Computed values

1. ZnMg3O4 (space group Pm-3m), [111] axis strained uniaxially by -4.5%: MACE-MPA-0 (machine-learned potential) volume per atom 9.5 Å³ per atom
2. AlZnCuCa (space group R3m): MS2 volume per atom 20.0 Å³ per atom
3. Mo2TiNb2 (space group I4/mmm): PET-OMat-S (machine-learned potential) volume per atom 16.9 Å³ per atom
4. Ta2ZrHfN2 (space group Imma): PBEsol volume per atom 14.0 Å³ per atom
5. In2PdAu (space group Pm): PBEsol (remark: doubtful: it relaxed to a cell whose proportions differ from the given one's by over 8%) volume per atom 19.1 Å³ per atom
6. NaLaHgBr6 (space group P312), at 1 GPa: TM volume per atom 31.2 Å³ per atom
7. Ti4Ta2CN2 (space group C2): r²SCAN+SOC volume per atom 12.8 Å³ per atom
8. Zn3Rh2PtZr3 (space group P-62m): r2SCAN volume per atom 17.0 Å³ per atom
9. Mn4Fe (space group I4/m): optB88-vdW (remark: not the ground state; doubtful) volume per atom 10.6 Å³ per atom
10. Ga2In4P3As3 (space group P3m1): PBEsol volume per atom 24.9 Å³ per atom
11. Rb2MnF5Br (space group I4mm): r2SCAN volume per atom 19.4 Å³ per atom
12. RuTaK2O6 (space group Fm-3m): PBEsol (remark: doubtful) volume per atom 12.0 Å³ per atom
13. V2Hf2C3N (space group Pmmm): PBEsol volume per atom 10.6 Å³ per atom
14. Cu2HfP2 (space group P-3m1), at 8 GPa: PET-MAD-S 1.6 (machine-learned potential) volume per atom 14.4 Å³ per atom
15. ZnHfN2 (space group R-3m): PBE0-1/3 volume per atom 13.6 Å³ per atom
16. AlCu2V (space group Fm-3m): PBEsol volume per atom 12.7 Å³ per atom
17. Nb4C2SeSTe2 (space group Cm), +1% biaxial strain in the (100) plane: rVV10 volume per atom 18.9 Å³ per atom
18. ZnCdTe2 (space group P3m1): rVV10 volume per atom 35.5 Å³ per atom
19. Nb3Si2 (space group P4/mbm): PET-OMat-S (machine-learned potential) volume per atom 16.1 Å³ per atom
20. CdSnTe2 (space group R-3m): LDA volume per atom 28.4 Å³ per atom
21. Pb4Al4Sc3Y (space group Cm): SevenNet-0 (machine-learned potential) volume per atom 23.5 Å³ per atom
22. GaInAs2 (space group P3m1): AM05 volume per atom 25.6 Å³ per atom
23. YZrIr2Al (space group F222): r2SCAN volume per atom 19.9 Å³ per atom
24. Hg3STe2 (space group Cmc21): r2SCAN volume per atom 32.1 Å³ per atom